Simulation summary

Crystal  Space group  Case  observed  Functional  Remark  Result
MnFe₃  Pm-3m, No. 221  +1% equibiaxial strain in (001)  -  PBE  doubtful  electronic density of states near the Fermi level (within about 0.2 eV) 1.680 states/eV per atom; average electron speed at the Fermi level 2.640 10⁵ m/s; strain energy Es 2.710 meV/atom; average in-plane stress (tensile positive) 3.843 GPa
Mg4VN4  P-43m  +2.4% biaxial strain in the (110) plane  -  LDA  -  electronic density of states near the Fermi level (within about 0.2 eV) 0.374 states/eV per atom; spin polarization P close to the Fermi level 96.25 %; highest spin magnetic moment among all atomic sites 0.924 μ_B
B20 NiSi  P213  -  NiSi (Pnma): Young's modulus 132 GPa (average in polycrystalline thin film)  PBE  -  electronic density of states near the Fermi level (within about 0.2 eV) 0.342 states/eV per atom; modulus of rigidity (Hill average) 46.50 GPa; E_VRH 128.4 GPa; stiffness matrix element C11 215.8 GPa; stiffness matrix element C12 161.4 GPa; stiffness matrix element C44 66.54 GPa
Pt₃NiGeSi₃  Pm, No. 6  -  -  r²SCAN+rVV10  -  electronic density of states near the Fermi level (within about 0.2 eV) 0.272 states/eV per atom
SrMn2BiO6  I4mm  spins ferromagnetic  -  r²SCAN  -  electronic density of states near the Fermi level (within about 0.2 eV) 0.110 states/eV per atom; spin polarization P close to the Fermi level 100 %; highest spin magnetic moment among all atomic sites 2.921 μ_B
PdNi₃Ge₄  Pm, No. 6  ε_[100] = -2.4%, uniaxial  -  AM05  -  electronic density of states near the Fermi level (within about 0.2 eV) 0.344 states/eV per atom
Ta₂TiVC₄  C2/m, No. 12  +2.4% strain along [010], no Poisson relaxation  -  PW91  -  electronic density of states near the Fermi level (within about 0.2 eV) 0.430 states/eV per atom
SnReS3Se  P3m1  -  -  PBE+D3(BJ)  -  electronic density of states near the Fermi level (within about 0.2 eV) 0.493 states/eV per atom
ZrZn₃  I4/mmm, No. 139  -  -  r²SCAN  -  electronic density of states near the Fermi level (within about 0.2 eV) 0.340 states/eV per atom
Hf5Si4N  R-3m  -  -  revTPSS  -  electronic density of states near the Fermi level (within about 0.2 eV) 0.428 states/eV per atom
Li₂Ga₂SSe₃  P3m1, No. 156  -  -  PBE+D3(BJ)  doubtful  electronic density of states near the Fermi level (within about 0.2 eV) 0.135 states/eV per atom
Pt₃PdGe₂Si₂  Pm, No. 6  ε_[100] = +0.8%, uniaxial  -  rev-vdW-DF2  -  electronic density of states near the Fermi level (within about 0.2 eV) 0.254 states/eV per atom
SbVS₄  P3m1, No. 156  -3% biaxial strain in (0001), no Poisson relaxation  -  vdW-DF-cx  -  electronic density of states near the Fermi level (within about 0.2 eV) 0.446 states/eV per atom; spin polarization P close to the Fermi level 19.54 %; highest spin magnetic moment among all atomic sites 1.024 μ_B
Fe₅Co  P-3m1, No. 164  -  -  PBEsol  doubtful  electronic density of states near the Fermi level (within about 0.2 eV) 1.466 states/eV per atom; spin polarization P close to the Fermi level -4.73 %; highest spin magnetic moment among all atomic sites 2.083 μ_B
Ni₂GeSi  Pmc2₁, No. 26  +3% biaxial strain in (001), no Poisson relaxation  -  LDA  -  electronic density of states near the Fermi level (within about 0.2 eV) 0.313 states/eV per atom; strain energy Es 23.98 meV/atom; average in-plane stress (tensile positive) 10.04 GPa
SnMoO₄  Cmmm, No. 65  +1% equibiaxial strain in (001)  -  PBE  -  electronic density of states near the Fermi level (within about 0.2 eV) 0.314 states/eV per atom; spin polarization P close to the Fermi level 86.81 %; highest spin magnetic moment among all atomic sites 1.678 μ_B; strain energy Es 1.872 meV/atom; average in-plane stress (tensile positive) 2.800 GPa
ZrTa₂NbN₄  P2/m, No. 10  -  -  r²SCAN+rVV10  -  electronic density of states near the Fermi level (within about 0.2 eV) 0.380 states/eV per atom
PrMn₃C₂  P6/mmm, No. 191  lattice fixed to that of PrRu₃C₂  -  PBE  doubtful  electronic density of states near the Fermi level (within about 0.2 eV) 1.835 states/eV per atom
NiCu₂  I4/mmm, No. 139  -  -  LDA  -  electronic density of states near the Fermi level (within about 0.2 eV) 0.663 states/eV per atom; average electron speed at the Fermi level 4.510 10⁵ m/s
NbHfSTe₃  P3m1, No. 156  lattice fixed to that of NbReSTe₃  -  LDA  -  electronic density of states near the Fermi level (within about 0.2 eV) 0.884 states/eV per atom
CdSnSeTe  P3m1, No. 156  -  -  r²SCAN  -  electronic density of states near the Fermi level (within about 0.2 eV) 0.040 states/eV per atom
W₄Cr  R-3m, No. 166  -  -  r²SCAN  -  electronic density of states near the Fermi level (within about 0.2 eV) 0.476 states/eV per atom
WVS4  -  sheet, +2.4% biaxial strain in its plane  -  PBE  -  electronic density of states near the Fermi level (within about 0.2 eV) 0.482 states/eV per atom; strain energy Es 15.17 meV/atom; mean in-plane 2D stress (positive = tensile) 3.301 N/m
Ti₂V₂Si₃Ge  Pm, No. 6  ε_[100] = +1.2%, uniaxial  -  PBE  -  electronic density of states near the Fermi level (within about 0.2 eV) 0.716 states/eV per atom; strain energy Es 1.520 meV/atom; uniaxial stress (tension positive) 2.858 GPa